Simulation summary

| compound | case | method | remark | result |
|---|---|---|---|---|
| monoclinic (P21/c) Hf0.5Zr0.5O2 with Ti on 12.5% of the cation sites | clamped to the polar phase's (111) plane at +2% biaxial strain, in its own lowest orientation, one quasi-random Hf14Zr14Ti4O64 cell | r2SCAN+rVV10 | not checked against measurements | mean static permittivity (at fixed strain) 22.9; static permittivity normal to the film (at fixed strain, with its long axis at about 55° to the film's normal, its twofold axis at about 55° to the film's normal and the normal within its obtuse angle) 24.5; mean optical permittivity 5.13; lowest principal static permittivity (at fixed strain) 17.9; middle principal static permittivity (at fixed strain) 25.2; highest principal static permittivity (at fixed strain) 25.6 |
| monoclinic P21/c HfO2 with 6.25% cation-site Lu doping and 1.56% of O sites vacant for charge compensation | in-plane cell vectors of the polar phase's (001) plane scaled by -2% biaxial strain, own orientation of lowest energy, one special quasi-random Hf30Lu2O63 cell | r2SCAN+rVV10 | not checked against measurements | mean static permittivity (at fixed strain) 16.2; static permittivity normal to the film (at fixed strain, with its long axis along the film's normal and its twofold axis in the film's plane) 14.3; mean optical permittivity 4.56; lowest principal static permittivity (at fixed strain) 13.9; middle principal static permittivity (at fixed strain) 17.0; highest principal static permittivity (at fixed strain) 17.8 |